Computed values

## rhombohedral ordered GeS0.4Se0.6 [R-3m]
GGA-PBEsol results
bulk modulus K: 68 GPa